Compound & Symmetry & Case & Theory & Remark & Result \\
\hline
TiMoC & I-4m2 & +1% biaxial strain in the (001) plane & PET-OMat-S (machine-learned potential) & - & energy relative to the unstrained cell 3.194 meV/atom; mean in-plane stress, positive in tension 3.830 GPa \\
Ta3Nb4N7 & I4/mmm & -3% biaxial strain in the (001) plane & MACE-MPA-0 (machine-learned potential) & - & energy relative to the unstrained cell 32.83 meV/atom; mean in-plane stress, positive in tension -16.74 GPa \\
Cu2GaAlTe4 & I-4 & +2.4% uniaxial strain along [100], other dimensions held & MACE-MPA-0+D3(BJ) (machine-learned potential) & - & energy relative to the unstrained cell 3.535 meV/atom; uniaxial stress, positive in tension 1.715 GPa \\
Sn5S2Se3 & R-3m & -3% uniaxial strain along [100], other dimensions held & DFT (PBE) & - & energy relative to the unstrained cell 6.941 meV/atom; uniaxial stress, positive in tension -2.849 GPa \\
ZrSi3O8 & P-4m2 & -3% biaxial strain in the (001) plane & rigid-ion Morse (force field) & - & energy relative to the unstrained cell 10.83 meV/atom; mean in-plane stress, positive in tension -2.904 GPa \\
In2GaAlO6 & Cm & -2% biaxial strain in the (001) plane & DFT (PBEsol) & - & energy relative to the unstrained cell 7.117 meV/atom; mean in-plane stress, positive in tension -4.689 GPa \\
Au4N3Br2Cl & C2 & +3% uniaxial strain along [100], other dimensions held & r2SCAN meta-GGA & - & energy relative to the unstrained cell 3.684 meV/atom; uniaxial stress, positive in tension 2.103 GPa \\
Ta2WC3 & C2/m & +0.5% biaxial strain in the (001) plane & PET-OMAD-S (machine-learned potential) & - & energy relative to the unstrained cell 0.802 meV/atom; mean in-plane stress, positive in tension 2.445 GPa \\
Ruddlesden-Popper strontium orthostannate & I4/mmm & -1% biaxial strain in the (001) plane & rigid-ion Morse (force field) & - & energy relative to the unstrained cell 2.240 meV/atom; mean in-plane stress, positive in tension -2.445 GPa \\
Ga5P2As2Sb & Cm & -4.5% biaxial strain in the (001) plane, other dimensions held & DFT (PBEsol) & - & energy relative to the unstrained cell 54.73 meV/atom; mean in-plane stress, positive in tension -9.309 GPa \\
CABB (Cs2AgBiBr6) & P4/mmm & +4.5% uniaxial strain along [100] & PET-OMAD-S (machine-learned potential) & - & energy relative to the unstrained cell 8.885 meV/atom; uniaxial stress, positive in tension 1.655 GPa \\
Nb2CN & Pmmm & +2.25% uniaxial strain along [010] & MACE-MPA-0 (machine-learned potential) & - & energy relative to the unstrained cell 3.885 meV/atom; uniaxial stress, positive in tension 4.891 GPa \\
GeBi2Te4 & R-3m & -3% biaxial strain in the (0001) plane, other dimensions held & GFN1-xTB (tight binding) & - & energy relative to the unstrained cell 25.98 meV/atom; mean in-plane stress, positive in tension -5.396 GPa \\
TiTaW2Mo4 & P4/mmm & +0.75% biaxial strain in the (001) plane & PET-OMAD-S (machine-learned potential) & - & energy relative to the unstrained cell 2.117 meV/atom; mean in-plane stress, positive in tension 2.888 GPa \\
2H-tin(IV) sulfide & - & -2.4% biaxial strain in the (0001) plane, other dimensions held & PET-OMat-S+D3(BJ) (machine-learned potential) & - & energy relative to the unstrained cell 14.99 meV/atom; mean in-plane stress, positive in tension -4.589 GPa \\
tantala (Ta2O5) & Pmmn & +2.4% biaxial strain in the (001) plane & DFT (PBEsol) & - & energy relative to the unstrained cell 26.32 meV/atom; mean in-plane stress, positive in tension 12.38 GPa \\
open-framework silicon (Si24) & - & -1.2% uniaxial strain along [010] & Tersoff (force field) & - & energy relative to the unstrained cell 1.194 meV/atom; uniaxial stress, positive in tension -1.435 GPa \\
tungsten triselenide (WSe3) & P4/mbm & -0.75% biaxial strain in the (001) plane & GFN1-xTB (tight binding) & doubtful: it relaxed to a cell whose proportions differ from the given one's by over 8% & energy relative to the unstrained cell 0.171 meV/atom; mean in-plane stress, positive in tension -0.105 GPa \\
Ge3Si3N8 & R-3m & +1.5% biaxial strain in the (0001) plane & SevenNet-0 (machine-learned potential) & - & energy relative to the unstrained cell 8.160 meV/atom; mean in-plane stress, positive in tension 8.847 GPa \\
fluorite magnesium fluoride & Fm-3m & -2% uniaxial strain along [110] & rSCAN & - & energy relative to the unstrained cell 0.699 meV/atom; uniaxial stress, positive in tension -1.056 GPa \\
cuprous bromide-IV & P4/nmm & +0.75% biaxial strain in the (001) plane & r2SCAN+D3(BJ) & - & energy relative to the unstrained cell 0.271 meV/atom; mean in-plane stress, positive in tension 0.353 GPa \\
Na2V3S6Te & P-62m & +3.38% shear strain between [0001] and [1-100] & PET-OMat-S (machine-learned potential) & - & energy relative to the unstrained cell 0.456 meV/atom; shear stress 0.202 GPa \\
CrCdSTe & P3m1 & +0.5% uniaxial strain along [1-100] & PET-OMat-S (machine-learned potential) & - & energy relative to the unstrained cell 0.056 meV/atom; uniaxial stress, positive in tension 0.200 GPa \\
Zn2STe & R3m & -1.6% biaxial strain in the (0001) plane & Stillinger-Weber (force field) & - & energy relative to the unstrained cell 8.554 meV/atom; mean in-plane stress, positive in tension -3.667 GPa \\